Computed values

| formula | symmetry | system | functional | electron effective mass [electron masses] |
|---|---|---|---|---|
| C6H8Al2O4 | P-1, triclinic | -1% strain applied along the [001] axis | rVV10 | 0.83 |